Calculated properties

When the (11-20) surface of C2 Hf1 Nb1 in #187 (slab thickness = 4.8 Å) is calculated with DFT-PBEsol, the work function Φ is 3.77 eV.

When the (100) surface of Al1 Hf2 Ni2 in #127 (slab thickness = 7.0 Å) is calculated with DFT-PBE, the work function Φ is 3.88 eV.

When the (100) surface of CaMnCoP2 in I-4m2 (5.7 Å film) is calculated with rev-vdW-DF2 (remark: doubtful), the work function Φ is 4.29 eV.

We ran MS2 on the (11-20) surface of Nb1 P1 in #187 (slab thickness = 6.6 Å) and found that its work function Φ is 4.07 eV.

When the (100) surface of Rh4 Ru3 in #12 (slab thickness = 8.9 Å) is calculated with DFT (LDA), the work function Φ is 4.83 eV.

We ran optB88-vdW on the (010) surface of PtGe2 in Pnnm (6.2 Å film) and found that its work function Φ is 4.73 eV.

When the (100) surface of Ge1 Ru2 Si1 in #4 (slab thickness = 9.6 Å) is calculated with DFT-PBE, the work function Φ is 4.58 eV.

We ran DFT-PBEsol on the (110) surface of Cu1 Ni1 S2 Se2 in #10 (slab thickness = 11.6 Å) and found that its work function Φ is 5.02 eV.

In the lab, Au (fcc, Fm-3m) shows a work function of 5.22 eV (single crystal, (100) face). When the (100) surface of Au in #139 (slab thickness = 15.2 Å) is calculated with DFT (LDA), the work function Φ is 5.31 eV.

We ran DFT (LDA) on the (11-20) surface of MnFePt in P3m1 (6.4 Å film) (remark: doubtful) and found that its work function Φ is 5.06 eV.

When the (10-10) surface of alpha-Ta2C in #164 (slab thickness = 5.4 Å) is calculated with DFT-PBE, the work function Φ is 3.71 eV.

When the (001) surface of rock-salt ScSb in #225 (slab thickness = 17.6 Å) is calculated with DFT-PBE, the work function Φ is 4.31 eV.

When NiSi (Pnma) is measured, the work function is 4.84 eV (approximate value). When the (001) surface of orthorhombic NiSi in #62 (slab thickness = 8.4 Å) is calculated with DFT-PBE, the work function Φ is 4.53 eV.

Experiment gives Ga (A11, Cmce) a work function of 4.16 eV (photoelectric). When the (001) surface of Ga in #64 (slab thickness = 9.3 Å) is calculated with DFT-PBE, the work function Φ is 4.10 eV.

We ran DFT-PBE on the (001) surface of Ta2VSi6 in C222 (6.5 Å film) and found that its work function Φ is 4.11 eV.

We ran DFT-PBE on the (110) surface of Hf1 N3 Ti2 in #139 (slab thickness = 4.4 Å) and found that its work function Φ is 2.43 eV.

When a 2D form of S4 Sn1 Ti1 in #10 (layer count 2) is calculated with PBE+D3(BJ) (remark: doubtful), the work function Φ is 6.37 eV.

Experiment gives the (110) surface of W (Im-3m) a work function of 5.25 eV ((110) face, clean surface). We ran vdW-DF-cx on the (110) surface of body-centered cubic W (slab thickness = 15.6 Å) and found that its work function Φ is 4.95 eV.

When the (110) surface of Ge1 Ni2 Si1 in #25 (slab thickness = 4.5 Å) is calculated with DFT-PBEsol, the work function Φ is 4.86 eV.

When a sheet of TiSSe in P3m1 (5 layers) is calculated with PBE+D3(BJ) (remark: doubtful), the work function Φ is 5.51 eV.

When the (101) surface of K1 Ni2 Se2 in #139 (slab thickness = 7.4 Å) is calculated with DFT-PBEsol, the work function Φ is 3.89 eV.

We ran PBE+D3(BJ) on a 2D form of S2 Ti1 in #164 (layer count 2) and found that its work function Φ is 5.81 eV.

We ran DFT-PBE on a (100)-oriented film of Ge1 Pt2 Si1 (thickness ≈ 7 Å, indexed as {110} in the underlying tetragonal cell, Ta substituted for the outermost Ge) and found that its work function Φ is 4.58 eV.

Experimentally, In (I4/mmm) has a work function of 4.1 eV (approximate). When the (110) surface of bcc In (slab thickness = 10.8 Å) is calculated with DFT-PBE, the work function Φ is 3.76 eV.